Simulation summary

When the Ca(Si) defect in zinc-blende Ge0.5Si0.5 in F-43m, no. 216 (ordered approximant, charge state 0, Ca in its relaxed off-site position) is calculated with HSE06 (partly with r²SCAN force constants) + T-matrix and Boltzmann transport (remark: the same calculation in r2SCAN missed its lab check; rough, as its electronic state depends on the k-points; the real, disordered material conducts heat much less well; rough, as it relaxed to another structure than r2SCAN's; that move may be an artifact of one k-point; rough, as its distortion may be an artifact of one k-point), the defect concentration for a 10% reduction in lattice thermal conductivity at 300 K is 5.1e+17 per cm³ and the defect concentration for a 50% reduction in lattice thermal conductivity at 300 K is 1.1e+19 per cm³. We ran DFT (r2SCAN) on the Al(Si)-C(Si) associate in alpha-quartz silicon dioxide (charge 0, C1 symmetry, local vibrational mode: the 2nd highest of 2) (remark: its lab check passed, but had no case like this) and found that its vibrational frequency in the harmonic approximation is 1403 cm^-1 and its harmonic frequency with ¹³C substituted for ¹²C at the defect C atom is 1367 cm^-1. When the gas-phase reaction SnCl2 → SnCl + Cl is calculated with PBE0-D3(BJ), the r(Sn-Cl), leaving ligand, reactant geometry is 2.364 Å, the overall Wiberg-Mayer bond order between the leaving ligand and the rest of the complex is 0.95, the k_rel (relaxed force constant) of the bond undergoing dissociation is 193 N/m, the Bader charge of the leaving ligand in the reactant is -0.61 e and the electronic dissociation energy to unrelaxed fragments is 400 kJ mol⁻¹. When vacant O site in amorphous In–Ga–Zn oxide (In:Ga:Zn = 5:1:3) (averaged over O sites coordinated by 1 In, 1 Ga and 1 Zn) is calculated with DFT (r2SCAN) (remark: a learned potential made the glass; not checked against measurements), the energy relative to the mean O site, charge state +2 is 0.10 eV. We ran r²SCAN+rVV10//rev-vdW-DF2 on the reaction Ta((CH3)3CNH)(NH)* → Ta((CH3)3CN)(NH)* + H* on N-terminated ε-TaN(10-11) (remark: the same calculation in rev-vdW-DF2 missed its lab check) and found that its energy barrier for the surface reaction from the adsorbed initial state is 0.82 eV. We ran RPBE//rev-vdW-DF2 on CH3C(C)CC(CH2)CH2(a) → CH3C(C)CC(CH)CH2(a) + H(a) on the Ru(10-15) facet (remark: not checked against measurements) and found that its reaction energy at infinite separation of the adsorbed species is 0.02 eV. When the gas-phase oxidative addition Ir(MeCp) + H2O → IrH(MeCp)(OH) is calculated with ωB97M-V//ωB97X-D3(BJ) (remark: this method missed its lab check on activation energies; strong spin-orbit coupling is left out), the H(TS) − H(separated reactants) at 298 K on the triplet (S = 1) surface is -29.5 kJ mol⁻¹. When a Ga atom (bonded to 4 O; 2.83 Å from the defect) at an O vacancy (charge +2; the missing O was bonded to 3 Ga; nearest metals Ga at 2.4 Å, Ga at 2.5 Å, Ga at 2.6 Å, Ga at 2.8 Å and Zn at 3.0 Å) in amorphous Ga-Zn oxide (Ga:Zn = 2:1) is calculated with DFT (r2SCAN) (remark: not checked against measurements; a learned potential made the glass; includes a lasting rearrangement of the glass; without the cell's charged background, about 0.2 eV higher per unit of positive charge; with the core hole its sign may differ), the Ga 1s BE shift (initial state only) vs. mean Ga BE of the defect-free film is 0.04 eV and the change in the atom's initial-state Ga 1s binding energy on introducing the defect is 0.05 eV. When RhCl(CO)2 adsorbed on Rh(111) precovered with 6.0 Cl per nm² (1.01 nm² cell) is calculated with r²SCAN+rVV10//rev-vdW-DF2 (remark: the same calculation in rev-vdW-DF2 missed its lab check on clean surfaces; an adsorbed state may be short-lived; the slab's lower magnetic state isn't used), the energy of adsorption (negative = exothermic) is -2.61 eV and the adsorption energy difference from the bare surface (positive if weaker) is 1.52 eV. We ran TASK on r²SCAN geometries on Ga-doped Ge (Fd-3m, 2.0×10²⁰ cm⁻³, 0.463 at.% substitutional Ga) (neutral dopants in a periodic supercell, undoped r2SCAN lattice parameters, without SOC, CBM taken at L) (remark: not checked against measurements) and found that its v_doped/v_undoped (band velocity at the Fermi surface, supercell folding corrected) is 1, its Fermi-surface spectral weight of the unfolded band is 97 %, its Ga-derived fraction of the band at the Fermi level E_F is 1.0 % and its projection of the pristine host band onto the atom the dopant replaces, at the Fermi surface is 0.5 %. When polar orthorhombic ZrO2 (space group 29) with cation-site Gd at 6.25% and compensating O vacancies on 1.56% of the O sublattice ((111) epitaxial film, +2% biaxial strain, alloy modeled by one Zr30Gd2O63 SQS, polarization reversal of 32 formula units along the lowest path found without constraints) is calculated with HSE06 on r²SCAN+rVV10 geometries (remark: not checked against measurements), the ferroelectric switching barrier is 0.5 meV per formula unit. We ran r²SCAN with HSE06 band edges on C on B's site in Al7BN8 in Cm (an ordered alloy) (remark: the host's gap may be too narrow; this method missed its lab check) and found that its ε(0/+1) − E_v is 3.10 eV, its E_c − ε(0/+1) is 1.99 eV, its ε(-1/0) − E_v is 4.01 eV and its E_c − ε(-1/0) is 1.07 eV. We ran rev-vdW-DF2 on the reaction ScCp2Cl* + Al(N(CH3)2)2* → ScCp2* + Al(N(CH3)2)2Cl* on Al/Sc-terminated Al3Sc(111) (remark: this method puts whole depositions too far uphill) and found that its reaction energy at infinite separation of the adsorbed species is -0.08 eV. We ran LDA + Kubo-Greenwood on PBEsol geometries on amorphous Mo65P35 (melt-quenched, atoms at rest) (remark: the same calculation in r2SCAN missed its lab check on glasses; a learned potential made the glass) and found that its resistivity at 0 K is 147 μΩ cm. When the gas-phase ion-pair formation e⁻ + C6H5Cl → Ph⁺ + Cl⁻ + e⁻ (parent molecule: chlorobenzene) is calculated with PBE0-D3(BJ)//ωB97X-D3(BJ) (remark: not checked against measurements), the E_th (thermochemical, 0 K) is 8.87 eV. When As at a Si site of the [001] Σ5 (310) symmetric tilt grain boundary in C1 (CaF2-type) NiSi2 (preferred segregation site, areal solute density 1/0.92 nm⁻²) is calculated with DFT (r2SCAN), the distance from the As solute to the nearest Ni atom is 2.27 Å, the distance from the As solute to the nearest Si atom is 2.41 Å, the net atomic charge of the As solute (Bader) is -0.75 e and the Voronoi volume V_V of solute As is 17.1 Å3. When polar orthorhombic (Pca21) ZrO2 with Al on 3.12% of the cation sites and Ta on 3.12% of the cation sites (stress-free, one quasi-random Zr30AlTaO64 cell, uniform polarization reversal with oxygen crossing the cation planes, through Pbcm) is calculated with DFT (r2SCAN) (remark: not checked against measurements), the ferroelectric switching barrier is 141.5 meV per formula unit, the energy offset of the reversed-polarization state from the starting state, without dopant migration is -2.1 meV per formula unit and the half of the polarisation reversal 2P_s along the c-axis is 71.8 μC/cm². We ran r²SCAN+rVV10 on [AlMe2(OiPr)]2 adsorbed on hydroxylated α-Al2O3(0001), with 15.3 bridging OH per nm² (undissociated, 0.73 molecules/nm²) and found that its distortion energy of the surface on adsorption is 0.02 eV, its adsorbate deformation energy is 0.10 eV, its interaction energy between the deformed adsorbate and the deformed surface is -1.02 eV and its E_c^nl contribution to E_ads is -0.65 eV. We ran r²SCAN+rVV10 on H-adsorbed Pt(111) (θ = 22.5 H/nm², initially adsorbate-free surface) (periodic surface cell, 0.80 nm² in area) (remark: a rebuilt layer, which a real surface needn't reach; r2SCAN+rVV10's magnetism here may be an artefact) and found that its ⟨q_Bader⟩ before modification, surface Pt sites taking up 2 added H is -0.05 e, its final-state mean Bader charge of surface platinum bonded to 2 added H is 0.05 e, its mean d(Pt–Pt) of intact back bonds, pre-modification, surface Pt receiving 2 added H is 2.783 Å and its ⟨d(Pt–Pt)⟩ of the intact back bonds after modification for surface Pt bonded to 2 of the added H atoms is 2.796 Å. When an isolated slab with 6 metal-atom layers built from bulk ferroelectric Pca21 ZrO2 in the (001) orientation (bulk P ∥ c, 2 NH3/face taken up in a 27 Å² cell, P+ and P− faces as cut) is calculated with HSE06 on r²SCAN+rVV10 geometries (remark: not checked against measurements; the film left that phase as it relaxed, and what it became depends on the search; sensitive to the arrangement of H; the k-mesh can miss a band edge), the ionization energy (IE) of the surface toward which the polarization points is 4.44 eV and the IP (P⁻ surface) is 5.69 eV. We ran DFT (r2SCAN) on an H atom (of a hydroxyl; nearest O at 0.991 and 1.68 Å; its O has In at 2.13 Å (which has 6 O), In at 2.35 Å (6 O), In at 2.63 Å (6 O)) at an O vacancy holding two H (charge +2; as one H on metal and a hydroxyl; the missing O was bonded to 3 In; nearest metals In at 1.8 Å, In at 2.5 Å, In at 2.7 Å, Zn at 3.3 Å and In at 3.5 Å) in amorphous multicomponent oxide with In, Ga and Zn cations in a mole ratio of 3:1:1 (remark: such values missed their lab check, which had only other elements; a learned potential made the glass) and found that its ²H quadrupole coupling constant C_Q is 0.211 MHz and its η (EFG) is 0.07. We ran r²SCAN+rVV10 on a 3-atom Ru cluster on Cu(111) (lowest flat-lying form) and found that its minimum Ru-Ru interatomic distance in the cluster is 2.43 Å, its shortest adsorbate–Cu(surface) distance is 2.42 Å, its overall charge state of the cluster from Bader charge analysis is 0.05 e, its Σm_Hirshfeld over the cluster atoms (spin only) is 6.6 μB and its energy to detach the cluster from the support with its shape held frozen (positive if bound) is 7.06 eV. When β′-AgZn (single-crystalline, (001) top surface, I ∥ [100], specularity parameter p = 0 at all surfaces) is calculated with r²SCAN + a Boltzmann size-effect model (remark: not checked against measurements; its bulk resistivity comes from a calculation that missed its lab check), the resistivity of a 5 nm wide square wire at 295 K is 19.3 μΩ cm, the resistivity of a 10 nm wide square wire at 295 K is 12.4 μΩ cm and the resistivity of a 20 nm wide square wire at 295 K is 8.92 μΩ cm. When an isolated slab with 4 metal-atom layers built from bulk ferroelectric Pca21 HfO2 in the (011) orientation (polar axis [001], positive face: F⁻ added, negative face: O → F, 1 each per 37 Å²) is calculated with HSE06 on r²SCAN+rVV10 geometries (remark: not checked against measurements), the E_surf (mean of both faces, relative to the crystal and free HF and H2O at 0 K) is 0.81 J/m^2, the formation energy relative to bulk monoclinic P21/c and gas-phase HF and H2O at 0 K is 542.1 meV per cation, the polymorph energy of the bulk from which the slab was cut, measured from the monoclinic (P21/c) bulk is 72.4 meV per cation, the formation energy per surface charge pair from the bare film and HF, with H2O as byproduct (negative values are favorable) is -4.180 eV, the vacuum-level shift on going from the negatively to the positively polarised face is 2.00 eV and the ΔIP vs. bare film (bulk VBM reference, mean of both surfaces) is 1.11 eV.